Computed values

compound & symmetry & theory & result \\
\hline
Sc5CN4 & I4/m & r2SCAN & average Bader charge of Sc 1.84 e; average Bader charge of C -1.85 e; average Bader charge of N -1.84 e \\
ordered Mg0.2Zn0.8 & Cmcm, orthorhombic & r2SCAN & average Bader charge of Mg 1.59 e; average Bader charge of Zn -0.40 e \\
CsGdS2O8 & R32, rhombohedral & r2SCAN & average Bader charge of Cs 0.93 e; average Bader charge of Gd 2.34 e; average Bader charge of S 4.10 e; average Bader charge of O -1.43 e \\
Sn3Sb8 & R-3m, rhombohedral & r²SCAN+rVV10 & average Bader charge of Sn 0.38 e; average Bader charge of Sb -0.14 e \\
AgCuF3 & P63/mmc & r²SCAN+U & average Bader charge of Ag 0.82 e; average Bader charge of Cu 1.40 e; average Bader charge of F -0.74 e \\
AgRa2Br6 & P2_1/c, monoclinic & r²SCAN+rVV10 & average Bader charge of Ag 0.64 e; average Bader charge of Ra 1.61 e; average Bader charge of Br -0.64 e \\
MgPd2Cu & Fm-3m & r2SCAN & average Bader charge of Mg 1.60 e; average Bader charge of Pd -0.83 e; average Bader charge of Cu 0.06 e \\
BiIrSb & P2_1/c, monoclinic & r2SCAN & average Bader charge of Ir -0.81 e; average Bader charge of Bi 0.40 e; average Bader charge of Sb 0.40 e \\
C6H8Cl2N4O8 & P2_1/c, monoclinic & r²SCAN+rVV10 & average Bader charge of C 0.34 e; average Bader charge of H 0.38 e; average Bader charge of O -1.06 e; average Bader charge of N -0.83 e; average Bader charge of Cl 3.33 e \\
Zr2AcF11 & Ibam, orthorhombic & r2SCAN & average Bader charge of Ac 2.56 e; average Bader charge of Zr 2.92 e; average Bader charge of F -0.76 e \\
Cu2Sc2Sb & P4/mbm, tetragonal & r2SCAN & average Bader charge of Sc 1.53 e; average Bader charge of Cu -1.05 e; average Bader charge of Sb -0.96 e \\
IrHf2N2 & I4/mmm, tetragonal & r2SCAN & average Bader charge of Hf 2.15 e; average Bader charge of Ir -0.76 e; average Bader charge of N -1.76 e \\
NiZnOS & P6_3mc, hexagonal & r2SCAN & average Bader charge of Zn 1.04 e; average Bader charge of Ni 1.15 e; average Bader charge of O -1.21 e; average Bader charge of S -0.98 e \\
Pd5Ti & Cmmm, orthorhombic & r2SCAN & average Bader charge of Ti 1.62 e; average Bader charge of Pd -0.32 e \\
Au2NiLa5 & Pbam, orthorhombic & r2SCAN & average Bader charge of La 1.08 e; average Bader charge of Ni -1.61 e; average Bader charge of Au -1.88 e \\
Ga5CuCo6 & Immm, orthorhombic & r2SCAN & average Bader charge of Co -0.24 e; average Bader charge of Cu -0.03 e; average Bader charge of Ga 0.30 e \\
Pd7Er3P4 & C2/m, monoclinic & r2SCAN & average Bader charge of Er 1.73 e; average Bader charge of Pd -0.35 e; average Bader charge of P -0.69 e \\
Hf7P4 & C2/m, monoclinic & r2SCAN & average Bader charge of Hf 1.11 e; average Bader charge of P -1.95 e \\
BaCaBiAmO6 & P-1 & r2SCAN & average Bader charge of Ba 1.57 e; average Bader charge of Ca 1.62 e; average Bader charge of Bi 1.98 e; average Bader charge of Am 2.37 e; average Bader charge of O -1.26 e \\
PdCu4Ga4 & I4/mmm & r2SCAN & average Bader charge of Pd -0.52 e; average Bader charge of Cu -0.03 e; average Bader charge of Ga 0.16 e \\
MnCu2BaCl8 & C2/m, monoclinic & r²SCAN+U+rVV10 & average Bader charge of Ba 1.65 e; average Bader charge of Cu 0.99 e; average Bader charge of Mn 1.50 e; average Bader charge of Cl -0.64 e \\
Ir3CrTi4 & P4/mmm, tetragonal & r2SCAN & average Bader charge of Ti 1.40 e; average Bader charge of Cr -0.75 e; average Bader charge of Ir -1.61 e \\
Co5Fe & Cmmm, orthorhombic & r2SCAN & average Bader charge of Fe 0.27 e; average Bader charge of Co -0.05 e \\
Sn2Ga2Sc5 & Cmce, orthorhombic & r2SCAN & average Bader charge of Sc 1.47 e; average Bader charge of Ga -1.88 e; average Bader charge of Sn -1.79 e \\